Task: estimate the r²SCAN result for CaMgSi (P4/nmm).
Answer: ρ 2.20 g/cc, energy relative to competing phases 24 meV/atom and cohesive energy of the solid 3.31 eV/atom

Task: estimate the r2SCAN+rVV10 result for La<sub>2</sub>TeBr<sub>2</sub> (R-3m).
Answer: ρ 5.48 g/cc, energy relative to competing phases 37 meV/atom, cohesive energy of the solid 4.71 eV/atom and DOS(E<sub>F</sub>) 0.47 per eV per atom

Task: estimate the r²SCAN result for Zr<sub>12</sub>P<sub>13</sub>Se<sub>11</sub> (Pmm2).
Answer: ρ 5.44 g/cc, energy relative to competing phases 29 meV/atom, cohesive energy of the solid 5.17 eV/atom and DOS(E<sub>F</sub>) 0.25 per eV per atom

Task: estimate the r²SCAN result for PrNiHgH2 (P63/mmc).
Answer: ρ 9.31 g/cc, energy relative to competing phases 50 meV/atom and DOS(E<sub>F</sub>) 0.51 per eV per atom

Q: What does r²SCAN give for ThOs<sub>2</sub> (Fd-3m)?
A: The ρ is 17.86 g/cc, the cohesive energy of the solid is 7.58 eV/atom and the DOS(E<sub>F</sub>) is 0.757 per eV per atom.

Task: estimate the r²SCAN result for Mg3NiSi2 (Pmn21).
Answer: ρ 3.17 g/cc, cohesive energy of the solid 3.36 eV/atom and DOS(E<sub>F</sub>) 0.252 per eV per atom

Q: What does r²SCAN give for Dy<sub>3</sub>Y<sub>2</sub>Pd<sub>2</sub>Pb (I4cm)?
A: The ρ is 8.69 g/cc, the energy relative to competing phases is 31 meV/atom and the DOS(E<sub>F</sub>) is 0.87 per eV per atom.

Q: What does r2SCAN+rVV10 give for Cd<sub>3</sub>Zn<sub>2</sub>Cl<sub>10</sub> (R-3m)?
A: The ρ is 3.12 g/cc, the energy relative to competing phases is 113 meV/atom and the cohesive energy of the solid is 2.68 eV/atom.